SrYIn6 in P4/mmm by r2SCAN meta-GGA -> ρλ along the worst axis 13.3 ×10⁻¹⁶ Ω m²
tetragonal LaFeRuP2 in I-4m2, #119 by r2SCAN meta-GGA -> ρλ along the worst axis 18.5 ×10⁻¹⁶ Ω m²
hexagonal DyCuPb in P63/mmc, #194 by r2SCAN meta-GGA -> ρλ along the worst axis 43.0 ×10⁻¹⁶ Ω m²
tetragonal MnCoRh4Ga2 in P4/mmm, #123 by r2SCAN meta-GGA -> ρλ along the worst axis 22.9 ×10⁻¹⁶ Ω m², current spin polarisation P 73 %
tetragonal La2Rh4CuGa3 in P-4m2, #115 by r2SCAN meta-GGA -> ρλ along the worst axis 47.2 ×10⁻¹⁶ Ω m²
YZrRhIr in P4mm by r2SCAN meta-GGA -> ρλ along the worst axis 10.9 ×10⁻¹⁶ Ω m²
hexagonal V4SiC2As in P-6m2, #187 by r2SCAN meta-GGA -> ρλ along the worst axis 12.4 ×10⁻¹⁶ Ω m²
tetragonal VCr2Pd9 in P4/mmm, #123 by r2SCAN meta-GGA -> ρλ along the worst axis 24.1 ×10⁻¹⁶ Ω m², current spin polarisation P 6 %